Formula	Symmetry	Theory	Result
hexagonal Be3Ga2Si6O18	P6/mcc	GGA-PBEsol	theoretical density 2.95 g/cc; energy relative to competing phases 6 meV atom⁻¹
orthorhombic CaY3ZnInSe8	Pmn21	r2SCAN+rVV10	theoretical density 4.72 g/cc; energy relative to competing phases 26 meV atom⁻¹; cohesive energy 4.66 eV/atom
tetragonal Cs2Zr9Ru12Al5Sb2	P-4m2	GGA-PBEsol	theoretical density 7.67 g/cc; energy relative to competing phases 47 meV atom⁻¹; N(EF) 0.68 per eV per atom
K4BaO(CN2)2	C2/m	r²SCAN	theoretical density 2.96 g/cc; energy relative to competing phases 26 meV atom⁻¹; cohesive energy 4.49 eV/atom